Computed values

crystal  space group  system  method  remark  formation energy E_f [eV]
bismuth(I) iodide  P-1, no. 2  neutral bismuth monovacancy (site 4 of 4), 32-atom supercell, Bi-rich conditions  r²SCAN+rVV10  -  1.39
Pt2Cu3Al4  P2/m, no. 10  neutral platinum monovacancy (site 2 of 2), 36-atom cell, chemical potentials of the pure elements  LDA  doubtful: it includes the strain energy of another functional's geometry  2.51